amorphous TiO2 with 4.1 OH per nm², reaction O-H* + Hf(OtBu)4 → O-Hf(OtBu)3* + tBuOH (Hf(OtBu)4 = tetrakis(tert-butoxo)hafnium), 1.46 nm² cell by rev-vdW-DF2//r2SCAN+rVV10 (remark: not checked against measurements; one patch of a glass that a learned potential made; the path is probably at a poor site) → reaction energy to the adsorbed products, relative to the separated reactants -1.69 eV, reaction energy including product desorption, relative to the separated reactants -0.96 eV, energy of the separated products relative to the separated reactants, with surface annealing -1.06 eV, ΔE_des (gaseous product) 0.73 eV